Calculated properties

Formula & Space group & Functional & Imaginary part of the interband dielectric function at 0.5 eV & Imaginary part of the interband dielectric function at 0.75 eV & Imaginary part of the interband dielectric function at 1 eV & Imaginary part of the interband dielectric function at 1.25 eV & Imaginary part of the interband dielectric function at 1.5 eV & Imaginary part of the interband dielectric function at 2 eV \\
\hline
Ca2AgZn & P21/m & r2SCAN & 68 & 42 & 23 & 18 & 13 & 8.2 \\